Calculated properties

DFT-PBEsol run on CuAgZn4Al2Se8 [No. 8] finished: mixing enthalpy with respect to Pm AgZn2AlSe4 and Pm CuZn2AlSe4 = 2.724 meV atom⁻¹